First-principles data

Within DFT-PBEsol, MnAl12 [Im-3] is found to have an electronic density of states near the Fermi level (within about 0.4 eV) of 0.297 states/eV per atom.